Simulation summary

[DFT (r2SCAN)] SrBeSi (10-12) surface [P6₃/mmc, #194]: work function = 3.20 eV
[r2SCAN+rVV10] Mo₂Mn₃Si (11-22) surface [P6₃/mmc, #194]: work function = 4.22 eV
[DFT (r2SCAN)] Mn₂Fe₂Co (01-12) surface [R-3m, #166]: work function = 3.56 eV
[DFT (LDA)] VPt3 [Pm-3m], (111) surface: work function = 5.56 eV
[DFT (r2SCAN)] Hf3C2N [P-3m1], (01-13) surface: work function = 3.42 eV
[DFT (r2SCAN)] L21 ScAu₂Al (110) surface: work function = 3.99 eV
[DFT (r2SCAN)] CaFe₂Si₂ (103) surface [I4/mmm, #139]: work function = 3.77 eV
[DFT (r2SCAN)] V₆RuTl (201) surface [Pm-3, #200]: work function = 4.25 eV
[DFT (r2SCAN)] Co₂HfGe (331) surface [Fm-3m, #225]: work function = 4.27 eV
[DFT (r2SCAN)] Ra3Fe2ZrTi2Ge2N6 [P4/nmm], (001) surface, no spin: work function = 1.61 eV
[DFT (r2SCAN)] ThHf₂Fe₉ (01-12) surface [R-3m, #166]: work function = 4.03 eV
[DFT (r2SCAN)] PdGaAl (01-12) surface [R-3m, #166]: work function = 4.20 eV
[DFT (r2SCAN)] Cr₂FeP₃ (031) surface [Pnma, #62]: work function = 5.18 eV
[DFT (r2SCAN)] Fe₉Si (103) surface [P4/mmm, #123]: work function = 4.31 eV
[DFT (r2SCAN)] FeAl₂Si₂ (001) surface [C2/m, #12]: work function = 4.91 eV
[DFT (r2SCAN)] MnCoB (100) surface [Pmma, #51]: work function = 4.32 eV
[DFT (r2SCAN)] Ta₉Ir₂Cu (01-11) surface [P-3c1, #165]: work function = 3.95 eV
[DFT (r2SCAN)] ErFeC (001) surface [P4₂/mmc, #131]: work function = 2.76 eV
[r2SCAN+rVV10] BaSr3Ag4Bi4 [C2/m], (101) surface: work function = 3.56 eV
[DFT (r2SCAN)] ScNi (111) surface [Pm-3m, #221], no spin: work function = 3.31 eV
[DFT (r2SCAN)] WCoBe (211) surface [Imma, #74]: work function = 4.37 eV
[DFT (r2SCAN)] Ni₂Pd₇Sb (101) surface [P4/nmm, #129]: work function = 4.72 eV
[DFT (r2SCAN)] Y₃FeNi (20-3) surface [C2/m, #12]: work function = 2.80 eV
[DFT (r2SCAN)] Mo₆Co₅Si₇ (010) surface [C2/m, #12], no spin: work function = 4.65 eV
[DFT (r2SCAN)] Ti7Mn8Sn5 [I4/m], (110) surface: work function = 3.77 eV
[DFT-PBEsol] ordered FeAs₀.₅P₀.₅ (011) surface [P2₁/m, #11]: work function = 5.04 eV
[DFT (r2SCAN)] Cr₂Mn₃H₅ (10-12) surface [P-3m1, #164]: work function = 4.12 eV
[DFT-PBEsol] Ta2OsSi [P42/n], (130) surface: work function = 4.45 eV
[DFT (r2SCAN)] NbSn (100) surface [P2₁3, #198]: work function = 4.12 eV
[r2SCAN+rVV10] NaZnBi (010) surface [Pnma, #62]: work function = 3.55 eV
[DFT (r2SCAN)] CoAl₂ (111) surface [Fm-3m, #225], no spin: work function = 4.30 eV
[DFT (r2SCAN)] YCoAl4 [Pmma], (012) surface, no spin: work function = 4.27 eV